Calculated properties

Task: estimate the r²SCAN result for Ag3AsS4 (I-42m).
Answer: electric field gradient V_zz at As 0.186 ×10²¹ V/m², EFG asymmetry parameter η at the As site 0.00, As quadrupolar coupling constant C_Q (absolute value) 1.40 MHz, frequency of the uppermost As NQR line 0.699 MHz, electric field gradient V_zz at S 20.2 ×10²¹ V/m² and EFG asymmetry parameter η at the S site 0.03

Task: estimate the r²SCAN+rVV10 result for TeSe4 (Cc).
Answer: Te 5s electron count per atom (filled states) 1.9, Te 5s-band center vs. VBM (occupied states) -11.82 eV, Te 5p electron count per atom (filled states) 3.4, Te 5p-band center vs. VBM (occupied states) -4.23 eV, Se 4p electron count per atom (filled states) 4.2 and Se 4p-band center vs. VBM (occupied states) -3.05 eV